## Ag2MgSiTe4 (I-42m, tetragonal)
r2SCAN+rVV10 results
ρ: 5.25 g/cm^3
formation energy ΔEcp relative to the most competing phases: 30 meV per atom
atomization energy per atom: 3.17 eV atom⁻¹